Within HSE06 (relaxed in HSE06), F on O's site in amorphous In-Ga-Zn oxide (In:Ga:Zn = 1:1:4) (at an O site originally bonded to Ga at 1.84 Å, Zn at 1.99 Å, In at 2.18 Å, Zn at 2.25 Å) (remark: a learned potential made the glass; not checked against measurements; one site in one model) is found to have a Fermi level, counted upwards from the conduction band minimum, at which the ion takes two electrons and parts into a neutral O vacancy and a distant ion (charge +1) of 0.45 eV.

Within transition-state theory with Eckart tunneling on CCSD(T)//ωB97X-D3(BJ), the protonolysis reaction RuCl4 + CH3CH(CH3)OH → Ru(CH3CH(CH3)O)Cl3 + HCl in the gas phase (remark: the same calculation in ωB97M-V missed its lab check on rates; a ground state's spin is unsure; its basis overbinds saddles with such heavy atoms, so the barrier is probably too low) is found to have a log10 k at 100 °C (high-pressure limit, k in cm³ molecule⁻¹ s⁻¹) of -14.8, a log10 k at 200 °C (high-pressure limit, k in cm³ molecule⁻¹ s⁻¹) of -14.9, a log10 k at 300 °C (high-pressure limit, k in cm³ molecule⁻¹ s⁻¹) of -14.8 and a log10 k at 400 °C (high-pressure limit, k in cm³ molecule⁻¹ s⁻¹) of -14.8.

substitutional F on the O site in amorphous Ga-Zn-O (Ga:Zn = 1:2) (at an O site originally bonded to Ga at 1.83 Å, Ga at 1.85 Å, Zn at 1.99 Å) was studied in DD-PBE0 (remark: a learned potential made the glass; not checked against measurements; one site in one model; one of its charges may have a lower form; includes a lasting rearrangement of the glass), where its (+/−) level's depth below the conduction band minimum equals -0.08 eV.

wurtzite CdSe (P6₃mc) containing 1.1×10²¹ cm⁻³ of Cl on the Se site (6.25% substitution) (periodic array of neutral dopants, at the undoped r2SCAN+rVV10 lattice, no spin-orbit coupling) was studied in HSE06 on r2SCAN geometries (remark: not checked against measurements), where its energy shift of the top of the valence band on doping, with the cores of the host atoms lined up equals -0.062 eV, its unfolded spectral weight of the valence band maximum equals 87 %, its Cl contribution to the valence band maximum equals 0.3 %, its EC(doped) − EC(undoped) with the host cores aligned equals -0.235 eV, its unfolded spectral weight of the conduction band minimum equals 98 % and its percentage contribution of chlorine to the conduction band minimum (CBM) equals 2.3 %.

Within r²SCAN, S on Si's site near the interface of pseudomorphic Si0.75Ge0.25 on Si(001) (2.1 Å into the Si0.75Ge0.25 from interface 1, at a site bonded to 4 Si, Fermi level at the VBM of Si0.75Ge0.25, against orthorhombic S8 and Si) (remark: one site in one model; not checked against measurements) is found to have a formation energy (q = +2) of 1.15 eV, a formation energy (q = +1) of 1.16 eV and a formation energy (q = 0) of 1.53 eV.

Within optB86b-vdW on r2SCAN geometries, Zr_Sc in ScAl (Pm-3m) (remark: not checked against measurements) is found to have a solution energy of Zr relative to bulk Zr and bulk Sc of 0.28 eV.

Lu on Hf's site next to a vacancy of O in monoclinic HfO2 (P21/c) (charge 0, spin 1/2, on the O site with 3 Hf at a mean 2.08 Å, about C1 symmetry, nucleus: O with 2 Hf at 2.02 to 2.04 Å and 1 Lu at 2.21 Å, 3.67 Å from the atom with the most spin) was studied in r2SCAN on HSE06 geometries (remark: in a test radical the isotropic part was over 25% off the all-electron value), where its a_iso(¹⁷O) equals -9.81 MHz and its anisotropic part b of the ¹⁷O hyperfine interaction (A∥ = a_iso + 2b) equals -2.52 MHz.

Within HSE, Ni_i in alpha-Al2O3 (net spin 2 μB at charge +2 and 1 μB at charge +1) (remark: such energies were too low in their lab check) is found to have a vertical photoluminescence energy for electron capture at charge +2 of 2.11 eV, an E_abs for electron photoemission to the conduction band from q = +1 (vertical) of 5.16 eV, a classical (Franck-Condon) emission energy for radiative hole capture at charge +1 of 2.95 eV and a Franck-Condon photoionization energy for hole release from charge +2 of 6.01 eV.

The reaction Cl(surface) + HF(g) → F(surface) + HCl(g) on mixed Cl/F-terminated Ge(100)-(2×1), made from the one-Cl-per-dimer-atom surface by replacing 0.8 Cl per nm² with F (1.28 nm² cell) was studied in r2SCAN+rVV10 (remark: this method missed its lab check on metals), where its ΔEr averaged over coverage from 0 to this value equals 0.34 eV.

Within HSE06 on r2SCAN+rVV10 geometries, Gd-substituted polar orthorhombic HfO2 with Gd on 6.25% of cation sites and 1.56% of the O sites vacant to compensate it ((001) film at +1% biaxial strain, one quasi-random Hf30Gd2O63 cell, uniform polarization reversal with oxygen crossing the cation planes, through Pbcm) (remark: 4f levels left out) is found to have a calculated band gap Eg (at the transition state) of 4.83 eV.

An ordered monolayer of the thiol C10H5F17S (R-SH → RS* + H*, R = 1H,1H,2H,2H-perfluorodecyl, H* on a surface anion) on bare rutile TiO2(110) (2.61 molecules per nm², 1 per cell) was studied in BEEF-vdW on rev-vdW-DF2 geometries (remark: not checked against measurements; sensitive to the slab's thickness), where its grafting energy per molecule from the vapour onto the ungrafted surface (favourable when negative) equals -1.27 eV.

An ordered monolayer of the alcohol C18H38O (R-OH → RO* + ½ H2, R = octadecyl) on pristine (111) facet of Al (4.15 molecules per nm², 2 per cell) was studied in BEEF-vdW on rev-vdW-DF2 geometries (remark: not checked against measurements), where its bare-substrate work function equals 4.27 eV.

Within r2SCAN on r2SCAN+rVV10 geometries, an unsupported 6-cation-layer HfO2 (001) slab cleaved from the monoclinic P21/c phase (2×1 cell, bare, doped with 1 Ba for Hf and 1 O vacancy per 53 Å² cell, dopants in the second cation layer) (remark: not checked against measurements) is found to have an energy of solution per Ba ion, rock-salt BaO taken up, monoclinic HfO2 given off of 0.904 eV per Ba and a dopant-induced shift in the vacuum-level step ΔE_vac (dopant side minus far side) of 0.05 eV.

Within ωB97M-V//ωB97X-D3(BJ), the abstraction reaction Nb(CH3)3Cl2 + O → Nb(CH2)(CH3)2Cl2 + OH in the gas phase (remark: this method missed its lab check on transition metals' reaction enthalpies; a species has a lower, rearranged form) is found to have a ΔH_rxn at 298 K of -24.6 kJ mol⁻¹, a reaction Gibbs free energy (T = 100 °C, p = 1 bar) of -38.3 kJ mol⁻¹, a reaction Gibbs free energy (T = 200 °C, p = 1 bar) of -42.4 kJ mol⁻¹, a reaction Gibbs free energy (T = 300 °C, p = 1 bar) of -46.7 kJ mol⁻¹ and a reaction Gibbs free energy (T = 400 °C, p = 1 bar) of -51.0 kJ mol⁻¹.

the H-transfer step from adsorbed CH2CH to the Ir(100) surface, CH2CH* → C2H2* + H* was studied in optB88-vdW//rev-vdW-DF2 (remark: the same calculation in rev-vdW-DF2 missed its lab check), where its transition-state energy relative to the adsorbed reactant equals 0.27 eV.

B on Si's site next to O on N's site in Si2N2O (Cmc21) (charge -1, spin 1/2, about C1 symmetry, nucleus: Si with 1 O at 1.64 Å, 3 N at 1.71 to 1.78 Å and 1 B at 2.27 Å, 2.27 Å from the atom with the most spin) was studied in PBEsol on HSE06 geometries (remark: this charge is never the stable one; the isotropic part lacks core polarization), where its isotropic hyperfine interaction with the ²⁹Si nucleus equals -17.2 MHz and its axial spin-dipolar term b of the ²⁹Si A-tensor (A∥ = a_iso + 2b) equals -11.8 MHz.

Within r2SCAN+rVV10, the reaction CH2* → CH* + H* (decomposition of an adsorbed fragment; the group's H moves to a surface Ge atom that is three or more bonds from its site) bridging neighbouring atoms of two dimers in one row (Ge and Ge) on Ge-terminated Si(001)-2×1, otherwise clean (2.36 nm² cell) (remark: the surface rearranged as it relaxed) is found to have a ZPE correction to the forward activation energy of -0.20 eV.

Ga on As's site next to O on As's site in zinc-blende GaAs (F-43m) (charge 0, spin 1/2, about C1 symmetry, nucleus: Ga with 4 Ga at 2.37 to 2.50 Å, part of the defect and with the most spin) was studied in PBEsol on HSE06 geometries (remark: the isotropic part lacks core polarization), where its isotropic hf interaction constant a of ⁶⁹Ga equals -5.15 MHz and its ⁶⁹Ga anisotropic hyperfine parameter b (A∥ = a + 2b) equals 62.7 MHz.

A Ga atom (neighbours O at 1.84, 1.89, 1.94, 2.00 and 2.05 Å; nearest metal Ga at 3.04 Å; 2.52 Å from the defect) at interstitial H (charge +1; as a hydroxyl; nearest metals Ga at 2.4 Å, Ga at 2.5 Å, Ga at 3.0 Å, Ga at 3.1 Å and Ga at 3.2 Å) in am-Ga2O3 was studied in r2SCAN ΔSCF (remark: not checked against measurements; a learned potential made the glass; without the cell's charged background, about 0.2 eV higher per unit of positive charge), where its Ga 2p core-level shift (CLS) from the mean Ga binding energy in the pristine film equals 0.40 eV.

Within RPBE, Nb_5 cluster on bare TaN(100) with a distorted cubic structure of the substrate (unreacted with the surface) (remark: the same calculation in r2SCAN+rVV10 missed its lab check; rests on an intact structure that is metastable against reacting with the surface; a soft, vacancy-free slab, unlike the real crystal) is found to have a flat-lying to heaped or upright conversion energy of 0.20 eV.

Within r2SCAN+rVV10, HfS2 (P-3m1) (1T polytype, in shear on (0001) along [-1100], other stresses relaxed) (remark: the indices depend on the axes' setting, which may be turned 180° about c from the usual one) is found to have an initial shear modulus of 10.3 GPa.

W_Sn in tetragonal rutile SnO2 (charge +1, spin 1/2, about D2h symmetry, nucleus: Sn with 6 O at 2.05 to 2.10 Å, 3.22 Å from the atom with the most spin, mean of 2 alike) was studied in DD-PBE0 on HSE06 geometries (remark: sensitive to the k-mesh; the isotropic part lacks core polarization), where its ¹¹⁹Sn isotropic hyperfine parameter equals -1243 MHz and its anisotropic ¹¹⁹Sn hyperfine coupling constant b (A∥ = a + 2b) equals -17.3 MHz.

Within r2SCAN on HSE06 geometries, a Ge_Y-Vac_O pair in cubic Y2O3 (charge 0, spin 1/2, on the Y site with 6 O at a mean 2.28 Å, about C1 symmetry, nucleus: Y with 5 O at 2.21 to 2.30 Å, 3.79 Å from the atom with the most spin) (remark: this charge is never the stable one) is found to have a net unpaired spin inside the atomic Voronoi polyhedron of 0.153 electrons.

the gas-phase ligand exchange HfF4 + SiH(CH3)3 → HfHF3 + SiF(CH3)3 was studied in transition-state theory with Eckart tunneling on ωB97M-V//ωB97X-D3(BJ) (remark: not checked against measurements), where its common logarithm of the limiting high-pressure reaction probability per collision at 100 °C equals -15.5, its common logarithm of the limiting high-pressure reaction probability per collision at 200 °C equals -13.3, its common logarithm of the limiting high-pressure reaction probability per collision at 300 °C equals -11.9 and its common logarithm of the limiting high-pressure reaction probability per collision at 400 °C equals -10.9.